DFT results

With rev-vdW-DF2, we obtain for N2O adsorbed on Rh(111) precovered with hexafluoroacetylacetonate at 1.3 per nm² (1.57 nm² cell, hfac: hexafluoroacetylacetonate) (remark: this method missed its lab check on clean surfaces; the clean surface's cell may differ in width) a coverage-induced change in adsorption energy from the clean surface (positive if weaker) of 0.11 eV.
Calculations on a C atom (in C4H12NSi; bonded to 3 H and Si, and to Ta of the surface) of reacted SiMe3(NMe2) (split into C4H12NSi (on Ta), CH2 (on Ta) and H (on Ta)) on bare θ-TaN(0001), ending in Ta (coverage 1.12 per nm²) with PBEsol ΔSCF on r²SCAN+rVV10 geometries (remark: not checked against measurements; the surface is metastable, as it has a lower form; other products may be lower) yield a core-level C 1s binding-energy shift (relative to C bonded to 3 H and Si in gaseous SiMe3(NMe2), after adding the adsorbate-free surface's work function) of -0.63 eV.
Calculations on interstitial H (charge 0; as H on metal; nearest metals Zn at 1.7 Å, In at 2.4 Å, Ga at 2.5 Å, Ga at 2.6 Å and In at 3.0 Å) in a-InGaZnO4 cooled at a rate of 3 × 10¹² K/s with hybrid DFT (HSE06) (remark: not checked against measurements; a learned potential made the glass) yield a formation energy of this charge state above the mean of its two neighbours, positive if never stable, hydride only at -1 of 2.07 eV.
Calculations on N penetration into Ru(10-10) (the most weakly bound atom of an adsorbed layer of 4.3 N atoms/nm² (3 per cell), with the others left on the surface, from its most stable site on the surface to that up to 2.15 Å deep) with BEEF-vdW + harmonic transition-state theory on rescaled rev-vdW-DF2 geometries and vibrations (remark: not checked against measurements) yield a log₁₀[k(200 °C)/s⁻¹] of -3.5, a log₁₀[k(300 °C)/s⁻¹] of -0.6 and a log₁₀[k(400 °C)/s⁻¹] of 1.4.
Calculations on the reaction TiCpCl3* → TiCpCl2* + Cl* on Si-terminated C49-TiSi2(021) (axes a < c < b) with harmonic transition-state theory on optB88-vdW//rev-vdW-DF2 (remark: the same calculation in rev-vdW-DF2 missed its lab check on barriers; an adsorbed state has a lower form, perhaps behind a barrier; DFT didn't follow the whole path) yield a log₁₀ of the forward rate constant k_f (s⁻¹) at 200 °C of 10.6, a log₁₀ of the forward rate constant k_f (s⁻¹) at 300 °C of 10.9 and a log₁₀ of the forward rate constant k_f (s⁻¹) at 400 °C of 11.1.
Calculations on an In atom (bonded to 6 O; 3.81 Å from the defect) at an O vacancy (charge +2; the missing O was bonded to 2 In, 1 Ga and 1 Zn; nearest metals In at 1.9 Å, Ga at 2.0 Å, In at 2.6 Å, In at 2.9 Å and Zn at 3.2 Å) in amorphous mixed oxide of indium, gallium and zinc in the atomic proportions 3:1:2 with LAK on r²SCAN geometries (remark: such values missed their lab check, which had only other elements; a learned potential made the glass; includes a lasting rearrangement of the glass; the sign means little, as η is near 1) yield a ¹¹⁵In NQCC (C_Q) of 227 MHz.
Calculations on SiH2I* on Ni/Si-terminated NiSi(111) with 1.9 EtCp/nm² (1.54 nm² cell) with rev-vdW-DF2 yield a nearest-neighbor distance from adsorbate Si to surface Si of 2.35 angstrom, a Si–H bond length in the adsorbate of 1.50 angstrom and a Si–I bond length in the adsorbate of 2.51 angstrom.
With PBEsol on HSE06 geometries, we obtain for the (Ga_Mg + Va_O) complex in rock-salt magnesia (charge 0, spin 1/2, about C4v symmetry, nucleus: Ga with 5 O at 2.23 to 2.34 Å, part of the defect and with the most spin) (remark: the isotropic part lacks core polarization) an isotropic hyperfine parameter a(⁶⁹Ga) of 4920 MHz and a ⁶⁹Ga anisotropic hyperfine parameter b (A∥ = a + 2b) of 0.04 MHz.